First-principles data

Ir₃B₂ (space group Fdd2), neutral Ir-on-B antisite defect, supercell size: 30 atoms; r²SCAN; density of states within about 0.4 eV of the Fermi level: 0.521 states/eV per atom